1. gallium orthovanadate (GaVO₄) (Cmcm, #63), (110) face, on: cation: r²SCAN+U+rVV10 (remark: with the H2O and NH3 split) relative energy of adsorption ΔEad(H₂O) − ΔEad(NH₃) at a surface metal or metalloid ion -0.26 eV
2. (101̄1)-oriented Ba₃O₉Pt₂Ti surface (P6₃/mmc, #194), on: cation: r²SCAN (remark: with the H2O and NH3 split) relative energy of adsorption ΔEad(H₂O) − ΔEad(NH₃) at a surface metal or metalloid ion -0.12 eV
3. (100)-oriented ordered Zr₀.₂₅Ti₀.₇₅O₂ surface (Pca2₁, #29): r²SCAN (remark: with the H2O and NH3 split) relative energy of adsorption ΔEad(H₂O) − ΔEad(NH₃) at a surface metal or metalloid ion -0.68 eV
4. (110)-oriented CaNiO₆Si₂ surface (C2/c, #15), on: cation: r²SCAN (remark: with the H2O and NH3 split) relative energy of adsorption ΔEad(H₂O) − ΔEad(NH₃) at a surface metal or metalloid ion -0.73 eV